[r2SCAN meta-GGA] ferroelectric LiNbO3 (R3c), interstitial Cr (remark: a lower state may be missing; this charge state isn't settled): μ_Cr in the PAW sphere at defect charge state q = +2 = 2.17 μB